First-principles data

crystal & symmetry & system & theory & result \\
\hline
K$_{2}$GeBr$_{6}$ & No. 87 & - & HSEsol & calculated band gap 2.12 eV \\
SbS$_{2}$ & No. 12 & +3% biaxial strain parallel to (001) & TASK & mean electron mass 0.87 m_e \\
CoAg & R-3m & -0.8% biaxial strain in the (0001) plane & EAM (force field) & energy relative to the unstrained cell 1.607 meV/atom; mean in-plane stress, positive in tension -2.280 GPa \\
GdCoPbSi$_{2}$ & No. 39 & - & PBEsol & density of states within about 0.4 eV of the Fermi level 0.540 states/eV per atom; spin polarisation near the Fermi level -26.81 %; largest spin moment on one atom 6.916 μB; energy relative to the I4mm order -48.34 meV/atom \\